DFT results

| compound | space group | functional | shortest distance from Ag to another atom [Å] |
|---|---|---|---|
| β-Ag2Te | P21/c | DFT (r2SCAN) | 2.848 |